Simulation summary

Crystal; Space group; System; Method; Remark; Result
Na2CrO4; I-42m; (100) surface, 5.5 Å thin film; HSE12s; doubtful: it includes the strain energy of another functional's geometry; surface energy γ 0.24 J m-2
W2RuNi; I4/mmm; (100) surface, 3.8 Å thin film; HSE06; -; electronic DOS in a window of about ±0.2 eV centered on the Fermi energy 0.750 states/eV per atom
Sc2Pd3Al; P-3m1; -; HSEsol; -; electronic DOS in a window of about ±0.4 eV centered on the Fermi energy 0.430 states/eV per atom
Fe3Co4; -; (001)-oriented film, approximately 10 Å thick, {100} in cubic notation; HISS; -; work function φ 4.09 eV